DFT results

According to r²SCAN+rVV10, monoclinic (P21/c) Hf0.5Zr0.5O2 with In on 12.5% of the cation sites and compensating vacancies on 3.12% of the O sites (stress-free, one quasi-random Hf14Zr14In4O62 cell) has a direction-averaged clamped-strain static permittivity of 17.7, a smallest principal static relative permittivity, strain-clamped of 15.1, an intermediate principal clamped static permittivity ε^S of 18.0 and a largest principal static dielectric constant at fixed strain of 19.9. At the r²SCAN ΔSCF level, a vacancy of Ti in tetragonal SrTiO3 (I4/mcm) (charge -4, atom: Sr with 12 O at 2.57 to 2.98 Å, 3.2 Å from the defect) (remark: such values missed their lab check, which had only other elements) shows a Sr 3d BE shift vs. pristine crystal of 0.06 eV, a Sr 3d initial-state CLS vs. defect-free bulk of 0.07 eV and a final-state contribution to the Sr 3d core-level shift relative to the perfect crystal of -0.01 eV. At the ωB97M-V//ωB97X-D3(BJ) level, the dissociation of gaseous W(CO)₅(NH₃) into W(CO)₄(NH₃) and CO (remark: not checked against measurements) shows a bond dissociation energy D_0 of 1.70 eV. At the DFT-r2SCAN level, the O-vacancy pair (O(P)–V(In)) in zincblende indium monophosphide (charge -2, atom: P with 3 In at 2.52 to 2.53 Å, 2.2 Å from the defect) shows a ground-state q_Bader(P) of -0.68 e and a change in P Bader charge relative to the perfect crystal of 0.14 e. At the harmonic transition-state theory on optB88-vdW//rev-vdW-DF2 level, bond scission in adsorbed CH₂N yielding CH₂* + N* on the Si/Ti-terminated (131) plane of the C54 polymorph of TiSi₂ (Miller indices for a < b < c) (remark: the same calculation in rev-vdW-DF2 missed its lab check on barriers) shows a log10 of the forward rate constant in s⁻¹ at 200 °C of -1.2, a log10 of the forward rate constant in s⁻¹ at 300 °C of 1.3, a log10 of the forward rate constant in s⁻¹ at 400 °C of 3.0 and a log10 of the site-normalized backward rate constant in s⁻¹ at unit coverages, 300 °C of -4.5. At the r²SCAN on HSE06 geometries level, Ga on the As site in cubic gallium monoarsenide (charge -1, spin 1/2, about C3v symmetry, nucleus: Ga with 3 As at 2.45 to 2.46 Å and 1 Ga at 2.55 Å, 2.55 Å from the atom with the most spin) (remark: the isotropic part lacks core polarization; in a test radical the isotropic part was over 25% off the all-electron value) shows an isotropic hyperfine parameter a(⁶⁹Ga) of 453 MHz and an axial hyperfine coupling constant b of ⁶⁹Ga (with A∥ = a + 2b) of 66.2 MHz. At the r²SCAN on r²SCAN+rVV10 geometries level, an In atom (in C2H6In; bonded to 2 C, and to 2 O of the surface) of the adsorbed product of the step O-H* + InMe3 → O-InMe2* + CH4 on hydroxylated α-Al₂O₃ (0001) facet with bridge-bonded OH at a surface concentration of 15.3/nm² (adsorption density 0.73 nm⁻²) (remark: the product may have lower forms) shows a Bader atomic charge q(In) in the electronic ground state of 1.48 e, a final-state Bader charge of In, including the core-hole charge of 1.87 e and an increase in the adsorbate's Bader electron population with the core hole (an overestimate of the charge transfer) of 0.23. At the rev-vdW-DF2 on r²SCAN+rVV10 geometries level, one HCl molecule in Si₂₂C₂₂O₃₃H₆₆ supercell representing low-k OSG (SiCOH) with one terminal methyl per Si (remark: not checked against measurements; the glass is a bond-switching model) shows a median over 5 cells of the minimum solution energy (relative to the free gas, negative if bound) of -0.39 eV.